rutile GeO2 (space group P42/mnm), Fe on Ge's site, charge +1, spin 3/2, about D2h symmetry, nucleus: O with 3 Ge at 1.88 to 1.91 Å, 3.92 Å from the atom with the most spin, mean of 8 alike; HSE06 hybrid DFT; isotropic ¹⁷O hyperfine coupling a -0.30 MHz; axial ¹⁷O hyperfine coupling b (A∥ = a + 2b) -0.30 MHz; quadrupole coupling eQVzz/h of ¹⁷O 8.02 MHz; field-gradient asymmetry η 0.11; net spin on the atom (in its Voronoi cell) 0.002 electrons; net p spin on the atom (in its PAW sphere) 0.002 electrons
m-ZrO2, Ge at the Zr position adjacent to Si at the Zr position (Ge_{Zr}–Si_{Zr}), charge -1, spin 1/2, about C1 symmetry, nucleus: O with 1 Ge at 1.85 Å and 2 Zr at 2.07 to 2.17 Å, 1.85 Å from the atom with the most spin; HSE06 hybrid DFT (remark: this charge is never the stable one); isotropic ¹⁷O hyperfine coupling a -52.8 MHz; axial ¹⁷O hyperfine coupling b (A∥ = a + 2b) -14.5 MHz; quadrupole coupling eQVzz/h of ¹⁷O -3.79 MHz; field-gradient asymmetry η 0.35; net spin on the atom (in its Voronoi cell) 0.085 electrons; net s spin on the atom (in its PAW sphere) 0.006 electrons